(101) surface of α-cristobalite SiO₂ with 4.9 Q³ silanols/nm², band of the antisymmetric Si-O stretch of O bonded to two Si (one mode per cell) at the reacting site after the step O-SiMe3* + SiCl4 → O-SiCl3* + SiMe3Cl (earlier: SiMe3(NMe2) binds at O-H and loses NMe2 as HNMe2), 1.6 nm² per periodic cell / HSE06-D3(BJ) (remark: not checked against measurements; the product may have lower forms) / IR intensity per cell with the field normal to the surface: 400 km/mol